Benchmark for ZnI2 (I41/acd)

### Band gap
| source | value | notes |
|---|---|---|
| r2SCAN+rVV10 | 3.27 eV | calculated |
| HSE06 | 3.87 eV | calculated |
| measured | 4.75 eV | - |

### Formation energy
| source | value | notes |
|---|---|---|
| r2SCAN+rVV10 | -0.673 eV/atom | calculated |
| measured | -208 kJ/mol, or -0.7186 eV/atom | formation enthalpy, 298 K |
| measured | -208 kJ/mol, or -0.719 eV/atom | formation enthalpy, 298 K |
| measured | -49.7 kcal/mol, or -0.718 eV/atom | formation enthalpy, 298 K |
| measured | -209 kJ/mol, or -0.722 eV/atom | formation enthalpy, 298 K |

### Cohesive energy
| source | value | notes |
|---|---|---|
| r2SCAN+rVV10 | 2.2 eV/atom | calculated |
| measured | 1.91 eV per atom | heats of formation |
| measured | 1.83 eV per atom | - |
| measured | 132 kcal/mol, or 1.908 eV per atom | - |
| measured | 128.4 kcal/mol, or 1.856 eV per atom | 298 K |

### Density
| source | value | notes |
|---|---|---|
| r2SCAN+rVV10 | 4.85 g/cm³ | calculated |
| measured | 4.74 g/cm³ | 298 K |
| measured | 4.736 g/cm³ | 298 K |
| measured | 4.66 g/cm³ | 288 to 298 K |